Simulation summary

## Zn₅In₂Se₈ (zinc indium selenide) (I4̄m2)
DFT-HSE06 results
atomic volume: 25.2 A^3/atom

## L12 NbCo₃ (Pm3̄m), -0.8% axial strain in the [001] direction
DFT-r2SCAN results
atomic volume: 11.6 A^3/atom

## intermetallic VW₃ (Immm)
DFT-r2SCAN results
atomic volume: 15.3 A^3/atom

## BaSrZr2O6 (R3m)
DFT-r2SCAN results
atomic volume: 14.6 A^3/atom